DFT results

DFT (r2SCAN) predicts that Na₂MoPdAs₂ (P2₁/m) has a net spin moment of 0.0 μB/atom. DFT (r2SCAN) gives NaCa₇ (Im3̄m) a volume per atom of 43 A^3/atom. DFT (r2SCAN) predicts that LiTiIrSn (F4̄3m) has a formation energy from the elements of -0.8 eV atom⁻¹. When Bi2Ge3Te6 (R-3m) is measured, the band gap is 0.24 eV (0 K). hybrid DFT (HSE06) gives Bi₂Ge₃Te₆ (R3m) a calculated E_gap of 0.5 eV. Experiment gives ScPd (CsCl type, Pm-3m) a band gap of 0 eV (a metal, no gap). DFT (r2SCAN) gives ScPd (Pnma) a calculated E_gap of 0.0 eV. r2SCAN+rVV10 gives 2H-gadolinium(II) iodide a calculated E_gap of 0.8 eV. When BiSeBr (Pnma) is measured, the optical gap is 1.5 eV (light polarised E parallel to c). hybrid DFT (HSE06) predicts that bismuth selenide bromide (Pnma) has a calculated E_gap of 2.3 eV. When CaF2 (Fm-3m) is measured, the formation enthalpy is -290.3 kcal/mol, or -4.196 eV/atom. DFT (PBE) predicts that calcium difluoride (P6̄2m) has a formation energy from the elements of -3.9 eV atom⁻¹.